When a film of Na2PtO2 (011) on CaSnF6 (11-20), coincidence cell 2 is calculated with r2SCAN+rVV10, the work per unit area to separate the interface into two free surfaces is 0.791 J m⁻², the shortest interatomic distance across the interface is 2.03 Å and the interface dipole potential is -1.68 eV.

When a film of La2O2S (0001) on Ta3N5 (001) is calculated with r2SCAN+rVV10, the work per unit area to separate the interface into two free surfaces is 1.60 J m⁻², the shortest interatomic distance across the interface is 2.03 Å and the interface dipole potential is -0.552 eV.

When a film of CuInO2 (11-20) on InGaP2 (100) [zincblende (110)] is calculated with r2SCAN+rVV10, the work per unit area to separate the interface into two free surfaces is 0.949 J m⁻², the shortest interatomic distance across the interface is 1.94 Å and the interface dipole potential is -0.860 eV.

We ran r2SCAN+rVV10 on a film of Ni2In3 (0001) on ScS (100) and found that its work per unit area to separate the interface into two free surfaces is 1.13 J m⁻², its shortest interatomic distance across the interface is 2.84 Å and its work function difference (film minus the substrate) is 1.55 eV.